Simulation summary

ordered Y3PtTe1.5S0.5 (C2/m)
functional: r2SCAN+rVV10
interband ε2 (3 eV): 8.5
interband ε2 (5 eV): 8.6

C12H16N6O2 (C2/c)
functional: r2SCAN+rVV10
hole mass (at 18° from a): 2.4 m_e
hole mass (along b): 8.0 m_e
hole mass (at 18° from the normal to the ab plane): 11 m_e